DFT results

rev-vdW-DF2 + harmonic transition-state theory predicts that outward diffusion of C at the Si/Ti-terminated C54-TiSi2(131) surface (axes a < b < c, 1.4 C atoms/nm², from its most stable site up to 2.15 Å deep to that on the surface) (remark: not checked against measurements; a host atom moved far off its site; a lower minimum on the inner side makes the barrier from there higher; the highest saddle may be that of a move along the surface; rough, as the saddle is mainly a motion of other atoms; the saddle leads to a state with a displaced host atom) has a log10 k (k in s⁻¹) at 200 °C of 8.7, a log10 k (k in s⁻¹) at 300 °C of 9.4 and a log10 k (k in s⁻¹) at 400 °C of 9.9.